DFT results

r2SCAN+U run on Mg2NiO3 (P-3m1) finished: n(Ni 3d) per atom summed over filled states = 8.2, occupied Ni 3d band center relative to the valence band maximum = -2.61 eV, n(O 2p) per atom summed over filled states = 5.4, occupied O 2p band center relative to the valence band maximum = -2.72 eV
r²SCAN run on Au4MnPd4 (I4/mmm) finished: n(Mn 3d) per atom summed over filled states = 5.4, Mn 3d-band center vs. E_F (occupied states) = -3.13 eV, n(Pd 4d) per atom summed over filled states = 9.4, Pd 4d-band center vs. E_F (occupied states) = -2.33 eV, n(Au 5d) per atom summed over filled states = 9.7, Au 5d-band center vs. E_F (occupied states) = -4.28 eV
r2SCAN+rVV10 run on F3GeLi (R-3) finished: n(Ge 4s) per atom summed over filled states = 1.5, occupied Ge 4s band center relative to the valence band maximum = -4.35 eV, n(Ge 4p) per atom summed over filled states = 1.1, occupied Ge 4p band center relative to the valence band maximum = -3.65 eV, n(F 2p) per atom summed over filled states = 5.6, occupied F 2p band center relative to the valence band maximum = -4.51 eV
r2SCAN+U+rVV10 run on Cl5In2KMn (Cmc21) finished: n(In 5p) per atom summed over filled states = 0.8, n(Cl 3p) per atom summed over filled states = 5.6, occupied Cl 3p band center relative to the valence band maximum = -2.96 eV
r²SCAN run on Cu2HgO4 (I41/amd) finished: n(Cu 3d) per atom summed over filled states = 9.0, occupied Cu 3d band center relative to the valence band maximum = -2.97 eV, n(Hg 5d) per atom summed over filled states = 9.8, occupied Hg 5d band center relative to the valence band maximum = -5.27 eV, n(O 2p) per atom summed over filled states = 5.0, occupied O 2p band center relative to the valence band maximum = -3.22 eV
r²SCAN run on kosnarite (KO12P3Zr2) finished: n(O 2p) per atom summed over filled states = 5.0, occupied O 2p band center relative to the valence band maximum = -2.70 eV
r2SCAN+U run on CaCrLa2O6 (P-1) finished: n(La 5d) per atom summed over filled states = 1.2, occupied La 5d band center relative to the valence band maximum = -2.77 eV, n(La 4f) per atom summed over filled states = 0.2, occupied La 4f band center relative to the valence band maximum = -1.94 eV, n(Cr 3d) per atom summed over filled states = 3.9, occupied Cr 3d band center relative to the valence band maximum = -2.88 eV
r²SCAN run on RaPd(IO3)4 (P1) finished: n(Pd 4d) per atom summed over filled states = 8.5, occupied Pd 4d band center relative to the valence band maximum = -1.19 eV, n(I 5p) per atom summed over filled states = 2.2, occupied I 5p band center relative to the valence band maximum = -5.63 eV, n(O 2p) per atom summed over filled states = 4.9, occupied O 2p band center relative to the valence band maximum = -3.02 eV
r2SCAN+rVV10 run on C7H12Cl2O (P-1) finished: n(Cl 3p) per atom summed over filled states = 5.1, occupied Cl 3p band center relative to the valence band maximum = -2.85 eV
r2SCAN+rVV10 run on CuMnTe4 (P21/c) finished: n(Cu 3d) per atom summed over filled states = 9.7, Cu 3d-band center vs. E_F (occupied states) = -2.69 eV, n(Mn 3d) per atom summed over filled states = 5.4, Mn 3d-band center vs. E_F (occupied states) = -3.55 eV, n(Te 5s) per atom summed over filled states = 1.9, Te 5s-band center vs. E_F (occupied states) = -11.67 eV
r²SCAN run on AsBa2Pt4Sn3 (P-4m2) finished: n(Ba 5p) per atom summed over filled states = 6.0, Ba 5p-band center vs. E_F (occupied states) = -13.45 eV, n(Pt 5d) per atom summed over filled states = 9.1, Pt 5d-band center vs. E_F (occupied states) = -3.30 eV, n(Sn 5s) per atom summed over filled states = 1.6, Sn 5s-band center vs. E_F (occupied states) = -7.61 eV
r²SCAN run on InLa2Pt4Zn3 (P-4m2) finished: n(Zn 3d) per atom summed over filled states = 9.9, Zn 3d-band center vs. E_F (occupied states) = -7.39 eV, n(In 5s) per atom summed over filled states = 1.3, In 5s-band center vs. E_F (occupied states) = -6.03 eV, n(In 5p) per atom summed over filled states = 2.3, In 5p-band center vs. E_F (occupied states) = -3.41 eV